DFT results

| Formula | Case | Theory | Remark | Result |
|---|---|---|---|---|
| initially bare α-quartz SiO2(0001), closed by siloxane bridges, after adsorbing 4.9 HF per nm² | 1.44 nm² cell | r2SCAN+rVV10 | a rebuilt layer, which a real surface needn't reach; from a provisional projection | mean ICOHP of the intact Si–O back bonds before modification, for surface Si bonded to 1 F of the added atoms -9.14 eV; final-state average ICOHP of the unbroken back bonds to O of surface Si atoms having 1 added F neighbors -9.21 eV |
| aminated monoclinic HfO2(001), with 3.8 bridging NH2 and 3.8 bridging OH per nm², after replacing 0.9 NH2 per nm² by Br | 1.05 nm² supercell | r2SCAN+rVV10 | a rebuilt layer, which a real surface needn't reach; from a provisional projection; the starting surface has a lower form | mean ICOHP of the intact Hf–O back bonds before modification, for surface Hf bonded to 1 Br of the added atoms -5.11 eV; final-state average ICOHP of the unbroken back bonds to O of surface Hf atoms having 1 added Br neighbors -5.11 eV |
| surface obtained from the bare (111) face of bixbyite-structured In$_2$O$_3$ by exchanging 0.6 O per nm² for 2 F apiece | 1.78 nm² supercell | r2SCAN+rVV10 | from a provisional projection | mean ICOHP of the intact In–O back bonds before modification, for surface In bonded to 1 F of the added atoms -3.39 eV; final-state average ICOHP of the unbroken back bonds to O of surface In atoms having 1 added F neighbors -3.53 eV |
| amorphous InGaZnO$_4$ with 6.0 HBr nm⁻² adsorbed on the clean surface | 1.16 nm² supercell | r2SCAN+rVV10 | a rebuilt layer, which a real surface needn't reach; from a provisional projection; one patch of a glass that a learned potential made | mean ICOHP of the intact Zn–O back bonds before modification, for surface Zn bonded to 1 Br of the added atoms -1.99 eV; final-state average ICOHP of the unbroken back bonds to O of surface Zn atoms having 1 added Br neighbors -1.63 eV |
| rearranged OH-terminated amorphous Al$_2$O$_3$ after adsorption of 0.9 HCl/nm² | 1.11 nm² supercell | r2SCAN+rVV10 | a rebuilt layer, which a real surface needn't reach; from a provisional projection; one patch of a glass that a learned potential made | mean ICOHP of the intact Al–O back bonds before modification, for surface Al bonded to 1 Cl of the added atoms -4.66 eV; final-state average ICOHP of the unbroken back bonds to O of surface Al atoms having 1 added Cl neighbors -4.56 eV |
| hydroxylated anatase TiO$_2$(001) with 4.7 terminal OH/nm² after adsorption of 3.1 HF/nm² | 1.28 nm² supercell | r2SCAN+rVV10 | from a provisional projection | mean ICOHP of the intact Ti–O back bonds before modification, for surface Ti bonded to 1 F of the added atoms -4.69 eV; final-state average ICOHP of the unbroken back bonds to O of surface Ti atoms having 1 added F neighbors -4.66 eV |